First-principles data

* SiCl<sub>4</sub> on GaN(10-10) with OH on all top Ga sites and H on all top N sites, one per site, associative (non-dissociative) adsorption at 1.01 nm⁻²: HSE06-D3//r2SCAN+rVV10 (remark: not checked against measurements; at best metastable, as a reacted form is lower in r2SCAN+rVV10) adsorption energy, defined as E(adsorbate/surface) − E(surface) − E(free adsorbate) -0.84 eV
* the reaction TiCpCl3* + H* → TiCl3* + CpH* on Al-terminated Al3Ti(110): RPBE//rev-vdW-DF2 (remark: the path may rise further; a lower minimum lies just before the saddle; only an estimate, as no saddle converged) activation energy relative to the separately adsorbed reactants 0.36 eV
* second intermediate (INT2) in Si-N bond cleavage by OH⁻(aq) in silicon nitride represented by the cluster Si(NH<sub>2</sub>)<sub>2</sub>F-NH<sub>2</sub>, 3 further explicit waters, etchant at 1 mol/L, associative path; at this point: adduct: ωB97M-V/SMD//B3LYP-D4 Wiberg bond index of the Si–N bond to the leaving group 0.80, IAO atomic charge at the Si centre 1.80 e, leaving N atom charge (IAO) -1.05 e, WBI(Si–O, new bond) 0.73
* Si(110), with one H on each top Si atom, etch step (*Si)(*SiH)2SiF + HCl(g) → (*Si)(*SiH)SiClF + *SiH2 (HCl breaking the Si-Si chain bond), 1.25 nm² cell: r2SCAN+rVV10 (remark: this method missed its lab check on barriers) activation energy E<sub>a</sub> with respect to the adsorbed reactant state 1.68 eV, transition state energy E<sub>TS</sub> referenced to the free reactants 1.46 eV, E<sub>a</sub> (reverse) 1.39 eV